Relaxed structures from a DFT study of the ligand transfer F* + BCl3 → Cl* + BFCl2, which hands Cl to a top In atom (originally bonded to 6 F; already with 2 Cl in place of as many F) on InF3(01-12)

They can include metastable forms and reference structures, such as a clean host or a free molecule. Learned potentials proposed many of the starting structures, and made any amorphous part.

A slab (Cl2F70In24), relaxed in r2SCAN+rVV10 with the first 24 atoms held:
96
Lattice="11.4597 0 0 5.7299 10.2496 0 0 0 25" pbc="T T F"
F 4.925 1.24 6.003
F 10.655 1.24 6.003
F 7.801 6.435 6
F 13.531 6.436 6
F 10.554 8.828 6.565
F 16.284 8.828 6.565
F 7.689 9.105 6.56
F 13.419 9.105 6.56
F 5.389 3.709 6.727
F 11.118 3.709 6.727
F 2.524 3.971 6.723
F 8.254 3.971 6.723
In 0.406 0.037 7.272
In 6.136 0.037 7.272
F 1.966 1.437 7.312
F 7.696 1.437 7.312
In 3.796 2.465 7.317
In 9.526 2.465 7.317
In 6.662 5.218 7.319
In 12.392 5.218 7.319
F 4.825 6.239 7.313
F 10.555 6.239 7.314
In 9 7.645 7.278
In 14.73 7.645 7.277
F 4.719 0.987 8.481
F 10.461 0.997 8.483
F 7.56 6.718 8.464
F 13.288 6.718 8.462
F 9.626 8.372 9.126
F 15.355 8.377 9.122
F 6.771 9.608 9.142
F 12.498 9.574 9.118
F 3.714 3.341 9.195
F 9.455 3.326 9.21
F 6.619 4.301 9.183
F 12.346 4.296 9.184
F 11.57 6.749 10.508
F 5.838 6.77 10.509
F 3.002 0.868 10.633
F 8.75 0.862 10.63
F 8.79 5.911 10.621
F 14.517 5.906 10.604
F 5.964 1.762 10.676
F 11.683 1.752 10.753
In 4.1 2.562 11.093
In 9.82 2.563 11.128
In 6.937 5.11 11.087
In 12.676 5.096 11.089
In 9.8 7.647 11.085
In 15.515 7.649 11.083
In 6.944 10.232 11.143
In 12.669 10.234 11.091
F 7.957 8.475 11.534
F 13.651 8.455 11.481
F 5.092 4.305 11.571
F 10.838 4.293 11.611
F 16.603 9.338 11.583
F 10.867 9.351 11.582
F 2.322 3.445 11.68
F 8.044 3.459 11.673
F 4.296 1.811 13.03
F 7.219 5.917 12.99
F 12.979 5.872 13.006
F 4.389 6.856 12.985
F 10.182 6.882 12.991
F 7.112 0.663 13.051
F 9.975 1.868 13.109
F 1.366 0.616 13.152
F 6.352 3.484 13.715
F 14.909 9.249 13.697
F 12.082 3.408 13.788
F 9.179 9.21 13.841
F 6.237 8.658 14.69
F 3.422 4.043 14.8
F 12.03 8.674 14.751
In 4.896 2.551 14.878
F 9.089 4.084 14.876
In 7.193 5.014 14.862
In 13.002 4.957 14.868
In 4.353 7.749 14.858
In 10.17 7.697 14.896
In 13.464 10.176 14.891
In 10.551 2.615 14.968
In 7.728 10.129 14.995
F 8.447 6.56 15.386
F 3.224 1.503 15.525
F 5.593 6.225 15.503
F 11.39 6.169 15.473
F 14.214 6.523 15.467
F 6.076 0.995 15.596
F 8.839 1.536 15.574
F 6.107 3.738 16.172
F 11.85 3.799 16.217
F 14.714 9.014 16.168
Cl 11.66 0.859 16.365
Cl 9.174 9.002 16.79

A slab (BCl5F70In24), relaxed in r2SCAN+rVV10 with the first 24 atoms held:
100
Lattice="11.4597 0 0 5.7299 10.2496 0 0 0 25" pbc="T T F"
F 4.925 1.24 6.003
F 10.655 1.24 6.003
F 7.801 6.435 6
F 13.531 6.436 6
F 10.554 8.828 6.565
F 16.284 8.828 6.565
F 7.689 9.105 6.56
F 13.419 9.105 6.56
F 5.389 3.709 6.727
F 11.118 3.709 6.727
F 2.524 3.971 6.723
F 8.254 3.971 6.723
In 0.406 0.037 7.272
In 6.136 0.037 7.272
F 1.966 1.437 7.312
F 7.696 1.437 7.312
In 3.796 2.465 7.317
In 9.526 2.465 7.317
In 6.662 5.218 7.319
In 12.392 5.218 7.319
F 4.825 6.239 7.313
F 10.555 6.239 7.314
In 9 7.645 7.278
In 14.73 7.645 7.277
F 4.73 0.996 8.482
F 10.441 0.977 8.475
F 7.576 6.702 8.47
F 13.286 6.716 8.464
F 9.625 8.357 9.133
F 15.354 8.387 9.117
F 6.767 9.591 9.135
F 12.511 9.583 9.117
F 3.69 3.34 9.197
F 9.492 3.329 9.216
F 6.626 4.29 9.175
F 12.336 4.289 9.184
F 11.555 6.723 10.522
F 5.838 6.771 10.48
F 3 0.878 10.58
F 8.806 5.891 10.643
F 14.535 5.909 10.589
F 8.759 0.869 10.677
F 5.962 1.766 10.687
F 11.684 1.75 10.708
In 4.09 2.559 11.094
In 9.838 2.576 11.143
In 6.932 5.11 11.076
In 12.699 5.093 11.072
In 9.794 7.644 11.102
In 15.526 7.659 11.073
In 6.952 10.24 11.124
In 12.669 10.238 11.092
F 5.073 4.316 11.528
F 7.96 8.488 11.544
F 13.653 8.452 11.463
F 8.043 3.453 11.639
F 16.619 9.344 11.592
F 10.864 9.351 11.556
F 2.31 3.435 11.721
F 10.927 4.236 11.733
F 4.282 1.767 13.014
F 13.046 5.869 12.978
F 7.161 5.993 12.954
F 4.421 6.921 12.987
F 10.15 6.905 13.014
F 7.032 0.604 13.08
F 1.464 0.677 13.098
F 10.079 1.851 13.108
F 6.322 3.511 13.637
F 14.872 9.3 13.677
F 9.255 9.209 13.894
F 12.108 3.433 14.318
F 8.959 4.1 14.386
F 3.606 4.168 14.603
F 6.345 8.73 14.611
In 4.93 2.548 14.829
In 7.139 5.053 14.801
In 4.462 7.898 14.826
In 13.217 5.097 14.876
F 12.038 8.535 14.91
In 13.39 10.109 14.918
In 10.313 2.668 15.002
In 10.149 7.616 14.969
In 7.796 10.232 14.96
F 11.331 5.932 15.261
F 14.284 6.752 15.413
F 3.207 1.645 15.535
F 8.608 1.593 15.519
F 5.62 6.317 15.503
F 8.469 6.467 15.482
F 5.97 0.914 15.577
F 6.134 3.739 16.117
F 14.819 9.152 16.161
Cl 11.65 0.958 16.271
Cl 9.113 9.03 16.784
Cl 13.181 4.211 17.247
Cl 10.021 3.881 17.256
B 11.541 4.724 18.2
Cl 11.313 6.507 18.222
F 11.623 4.128 19.383

A slab (Cl3F69In24), relaxed in r2SCAN+rVV10 with the first 24 atoms held:
96
Lattice="11.4597 0 0 5.7299 10.2496 0 0 0 25" pbc="T T F"
F 4.925 1.24 6.003
F 10.655 1.24 6.003
F 7.801 6.435 6
F 13.531 6.436 6
F 10.554 8.828 6.565
F 16.284 8.828 6.565
F 7.689 9.105 6.56
F 13.419 9.105 6.56
F 5.389 3.709 6.727
F 11.118 3.709 6.727
F 2.524 3.971 6.723
F 8.254 3.971 6.723
In 0.406 0.037 7.272
In 6.136 0.037 7.272
F 1.966 1.437 7.312
F 7.696 1.437 7.312
In 3.796 2.465 7.317
In 9.526 2.465 7.317
In 6.662 5.218 7.319
In 12.392 5.218 7.319
F 4.825 6.239 7.313
F 10.555 6.239 7.314
In 9 7.645 7.278
In 14.73 7.645 7.277
F 4.735 1.001 8.482
F 10.468 1.024 8.492
F 7.526 6.739 8.459
F 13.325 6.66 8.483
F 9.514 3.447 9.139
F 9.628 8.358 9.127
F 12.504 9.549 9.104
F 6.773 9.62 9.143
F 3.697 3.348 9.206
F 12.35 4.236 9.155
F 6.615 4.306 9.184
F 15.36 8.293 9.169
F 8.725 0.925 10.479
F 8.843 5.896 10.549
F 11.571 6.731 10.452
F 3.021 0.897 10.613
F 11.786 1.775 10.648
F 5.972 1.789 10.667
F 14.582 5.929 10.668
F 5.879 6.784 10.697
In 9.903 2.56 10.966
In 12.719 5.107 10.995
In 6.954 0.017 11.058
In 4.106 2.586 11.111
In 7.004 5.079 11.085
In 9.818 7.635 11.1
In 15.552 7.681 11.213
In 6.98 10.241 11.158
F 7.981 8.477 11.519
F 10.898 9.341 11.536
F 8.139 3.418 11.596
F 5.144 4.301 11.605
F 13.704 8.544 11.563
F 16.591 9.438 11.552
F 10.979 4.192 11.679
F 2.345 3.502 11.764
F 10.123 1.737 12.873
F 12.925 5.956 12.894
F 7.259 0.6 13.025
F 4.339 1.727 12.986
F 7.464 5.802 12.957
F 10.206 6.761 12.957
F 1.46 0.678 13.147
F 4.098 7.201 13.232
F 6.464 3.32 13.668
F 9.27 9.096 13.811
F 15.358 9.636 14.211
F 12.046 3.481 14.539
F 12.051 8.451 14.455
F 6.461 8.615 14.455
F 3.465 3.961 14.56
F 9.193 3.926 14.74
In 13.248 5.144 14.709
In 10.364 2.238 14.801
In 4.942 2.48 14.83
In 7.289 4.871 14.816
In 10.22 7.537 14.881
In 13.385 10.013 14.881
F 5.602 5.979 15.012
In 7.826 10.053 14.965
In 4.57 7.848 15.264
F 5.936 0.784 15.482
F 3.236 1.48 15.498
F 11.523 6.002 15.517
F 8.583 6.348 15.455
F 8.605 1.513 15.577
F 14.441 6.397 15.686
F 6.158 3.605 16.13
Cl 11.73 0.996 16.342
F 14.205 8.832 16.285
Cl 9.297 8.92 16.735
Cl 5.575 8.009 17.396
